Computed values

When dinickel silicide (Ni2Si) (space group Pmmn, #59) is calculated with r²SCAN, the electron-phonon coupling constant λ is 0.195 and the electrons' mean free path at 300 K is 12.69 nm. We ran HSE on YCuBC (space group P4/nmm, #129) and found that its calculated band gap is 0.00 eV. We ran GGA-PBEsol on TiMoGe (space group I4/mmm, #139) and found that its lowest optical phonon at the zone centre (negative if imaginary) is 120.4 cm⁻¹. We ran BEEF-vdW on Ba2CdAl2O6 (space group C2/m) and found that its formation energy is -2.45 eV per atom.